GGA-PBE run on AlIn5Sb6 (space group #8) finished: Hill shear modulus = 20.61 GPa, Young's modulus (Voigt–Reuss–Hill average) = 52.48 GPa, VRH Poisson's ratio = 0.273, Vickers hardness (empirical model) = 3.113 GPa